Calculated properties

Ag$_2$BiGaSe$_4$ (I$\bar{4}$, No. 82) by MACE-MPA-0 (machine-learned potential) (remark: without LO-TO splitting) => highest Γ-point phonon frequency 185 1/cm
YPd5Si (P4/mmm) by DFT-PBEsol => elastic constant C$_{33}$ 258.6 GPa, elastic constant C$_{44}$ 59.38 GPa, Poisson's ratio from the Hill-averaged bulk and shear moduli 0.325, speed of sound (longitudinal, polycrystalline) 5.079 km/s, v$_t$ (polycrystal) 2.585 km/s, Debye temperature from elastic constants 342.7 K
AsSeBr (P21/m) by RPA@r²SCAN => ΔH$_f$ -0.32 eV atom⁻¹
Y2AlSi2 (Immm) by PET-OMat-S (machine-learned potential) (remark: without LO-TO splitting) => highest Γ-point phonon frequency 362 1/cm
Zn$_2$PAt (I$\bar{4}$2d, No. 122) by DFT-PBEsol => Debye temperature from elastic constants 202.7 K
A15 niobium-tin by DFT-r2SCAN => DOS within ~0.2 eV of E$_F$ 1.428 states/eV per atom
HfZr$_2$GeC$_4$ (P3m1, No. 156) by DFT-PBEsol (remark: doubtful) => static k value 22.3
Rh4Sn3Pb5 (P-43m), -1.2% uniaxial strain along [110] by SevenNet-l3i5 (machine-learned potential) => V/N 24.0 Å³/atom
Au$_2$AgAl (Immm, No. 71) by DFT (LDA) => DOS within ~0.2 eV of E$_F$ 0.282 states/eV per atom, mean Fermi velocity ⟨v$_F$⟩ 10.46 10⁵ m/s
Ga3AlP3Sb (R3m) by PET-OMat-S (machine-learned potential) => ΔH$_f$ -0.33 eV atom⁻¹
Ca4Cd4Si3Ge (I4mm) by DFT-HSE06 => energy of mixing ΔE$_{mix}$ (reference states: CaCdGe and CaCdSi, both in space group P4/nmm) 0.241 meV per atom
Sn$_4$AsI$_5$ (C2/m, No. 12) by DFT-PBEsol => theoretical direct gap E$_g$,dir 0.178 eV
SbNO (Cc, No. 9) by DFT-r2SCAN => static k value 7.3
Y2CuAl3 (Cm) by MACE-MPA-0 (machine-learned potential) => ΔH$_f$ -0.48 eV atom⁻¹
Zr$_2$GeN (P6$_3$/mmc, No. 194) by r²SCAN+rVV10 => DOS within ~0.2 eV of E$_F$ 0.392 states/eV per atom
ordered Mg$_{0.25}$Zn$_{0.75}$O (P3m1, No. 156), +0.75% uniaxial deformation along [0001] by DFT-r2SCAN => elastic strain energy 0.268 meV per atom, σ$_{uniaxial}$ (tensile > 0) 0.974 GPa
La$_2$AuSi (Pmmm, No. 47) by MACE-MPA-0 (machine-learned potential) (remark: doubtful: it relaxed to a cell whose proportions differ from the given one's by over 8%) => bulk elastic modulus 62 GPa
MgGeSe2 (P63mc) by DSH => theoretical E$_g$ 1.95 eV
Ti$_3$Mg$_2$ (R$\bar{3}$m, No. 166), -0.8% biaxial strain parallel to (0001) by r²SCAN+D3(BJ) => magnetic moment per atom 0.43 μ_B/atom
AgCuAl$_2$Te$_4$ (I$\bar{4}$2m, No. 121) by HISS => m$_e$* 0.17 m_0
MgZnCdHgSe4 (I-4) by DFT-r2SCAN (remark: doubtful) => mean high-frequency relative permittivity 6.598, directionally averaged long-wavelength refractive index 2.569
Mg4Cd2TeSe5 (P1), +2% uniaxial strain along [001], other dimensions held by MACE-MPA-0 (machine-learned potential) => elastic strain energy 2.432 meV per atom, σ$_{uniaxial}$ (tensile > 0) 1.317 GPa
ordered Hf$_{0.2}$Zr$_{0.8}$S$_{0.6}$Se$_{1.4}$ (P3m1, No. 156), +2% uniaxial deformation along [11$\bar{2}$0] by PBEsol0 => theoretical E$_g$ 1.61 eV
La$_2$SnSe (P4/mmm, No. 123) by MACE-MPA-0 (machine-learned potential) => elastic constant C$_{44}$ 22.71 GPa, Poisson's ratio from the Hill-averaged bulk and shear moduli 0.269, speed of sound (longitudinal, polycrystalline) 3.925 km/s, v$_t$ (polycrystal) 2.206 km/s, Debye temperature from elastic constants 229.8 K
ordered AlP$_{0.5}$Sb$_{0.5}$ (P3m1, No. 156), +1.5% uniaxial deformation along [11$\bar{2}$0] by DFT-r2SCAN (remark: without LO-TO splitting) => highest Γ-point phonon frequency 416 1/cm
LiAsSe2 (R3m) by TASK => reciprocal of the direction-averaged inverse hole effective mass 0.487 m_0
ordered W$_{0.5}$Mo$_{1.5}$Ta$_{0.5}$Nb$_{0.5}$ (Cmm2, No. 35) by DFT-PBEsol => bulk elastic modulus 256 GPa
Hf$_2$Zr$_2$CN$_3$ (Pmm2, No. 25), in the unit cell of Hf$_2$Ti$_2$CN$_3$ by DFT-HSE06 => theoretical E$_g$ 0.00 eV
Y$_4$RuZn$_3$ (P4/mmm, No. 123), in the unit cell of Y$_4$RuCu$_3$ by DFT-HSE06 => DOS within ~0.2 eV of E$_F$ 0.603 states/eV per atom
CdWN$_2$ (P6$_3$/mmc, No. 194) by DFT-r2SCAN => V/N 11.4 Å³/atom
Ba$_5$Ca (P4/mmm, No. 123) by rMS-RPBEl => DOS within ~0.4 eV of E$_F$ 1.533 states/eV per atom
YBi$_3$O$_4$Se$_2$ (Amm2, No. 38), +0.5% biaxial strain parallel to (001) by PET-MAD-S 1.6 (machine-learned potential) => V/N 18.5 Å³/atom